formula, space group, system, theory, average volume per atom [Å³/atom]
ordered In0.4Ga0.6Sb, "R3m, No. 160", -2% biaxial strain in the (0001) plane, PBE, 31.7